First-principles data

Calculations on Ta_{Sn} in Sn2TiO4 in P4_2/mbc, no. 135 (1/8 substitution) with LDA (remark: doubtful: it includes the strain energy of another functional's geometry) yield a ΔE_sub of 0.49 eV.
With HSE06, we obtain for Al_{In} (4-fold site) in ScIn2S4 in Imma, no. 74 (1/8 substitution) (remark: doubtful: it includes the strain energy of another functional's geometry) a ΔE_sub of -1.28 eV.
Calculations on Sc substituting for Ca in SrCaSi4 in P-3m1 (1 in 4) with r²SCAN-L yield a ΔE_sub of 0.59 eV.
With optB86b-vdW, we obtain for I_{Cl} in AgBi2Se3Cl in P2_1/m, no. 11 (1/4 substitution) (remark: doubtful: it includes the strain energy of another functional's geometry) a ΔE_sub of 0.79 eV.